1. hydroxylated monoclinic ZrO2(-111), with 4.5 bridging OH per nm², surface Zr atom (bonded to 6 O, and to O of the adsorbate; 1.7 Å below the adsorbate-free surface's top heavy atom; one of 2 alike) beside the adsorbed product of the step OH* + CF3COOH → O2CCF3* + H2O, coverage 0.75 per nm²: r2SCAN+rVV10 (remark: the product may have lower forms) smallest bonded Zr–O distance 2.07 Å, longest Zr–O bond length 2.23 Å, bond length between surface Zr and adsorbate O 2.27 Å